First-principles data

ordered Zn0.5Hg0.5Te in P3m1, No. 156 by PET-MAD-S 1.6 (machine-learned potential) => shear modulus (Hill average) 13.93 GPa, Young's modulus (Hill average) 37.65 GPa, elastic constant C11 61.41 GPa, elastic constant C12 33.01 GPa, elastic constant C13 26.96 GPa, elastic constant C33 84.94 GPa
LiTaO3 in R-3c by GGA-PBE => calculated smallest direct gap 3.338 eV; vs measured: LiTaO3 (R3c): smallest direct gap 4.9 eV (298 K)
cubic antiperovskite Ni3ZnN by GGA-PBE => formation energy -0.12 eV per atom
ScGaO3 in Pm-3m, No. 221 by r²SCAN => electron effective mass 0.73 electron masses
Pb3ZrTi2O9 in P4mm, No. 99, ε_[001] = +1.6%, uniaxial by LDA => calculated smallest direct gap 2.781 eV
TiBiRu2O6 in R3, No. 146 by GGA-PBEsol => density of states within about 0.2 eV of the Fermi level 0.523 states/eV per atom, spin polarisation near the Fermi level -57.82 %, largest spin moment on one atom 0.470 μB
Al3PAs2 in Imm2, No. 44 by GGA-PBE => formation energy -0.54 eV per atom
Ga3Ge2 in P4/mbm, on the lattice of Hf3Ge2 by optB88-vdW (remark: doubtful) => density of states within about 0.2 eV of the Fermi level 0.473 states/eV per atom
spinel Y2CdS4, (001) plane strained biaxially by +3%, remaining dimensions unchanged by r²SCAN => lowest optical phonon at the zone centre (negative if imaginary) 64.78 cm⁻¹, mean electronic relative permittivity 5.442, long-wavelength refractive index (mean over directions) 2.333
GeSi3O8 in C2, -1% biaxial strain in the (001) plane by LAK => electron effective mass 0.53 electron masses
GaSn11 in Cm, No. 8 by GGA-PBEsol => calculated band gap 0.00 eV
VPt2Se6, isolated sheet by MACE-MPA-0 (machine-learned potential) => formation energy -0.41 eV per atom
LiSbS2 in Pmmm, No. 47, under an applied pressure of 2 GPa by GGA-PBEsol => calculated band gap 0.00 eV
Sn3SSe4Te in P3m1, No. 156 by LDA => density of states within about 0.2 eV of the Fermi level 0.190 states/eV per atom
CuFeOTe in P3m1 by HSE03 (remark: not the ground state) => magnetic moment 1.06 μB per atom
hexagonal diamond Si in P63/mmc by GFN1-xTB (tight binding) => bulk modulus 83 GPa; vs measured: Si (Fd-3m): bulk modulus 99 GPa (experimental reference value)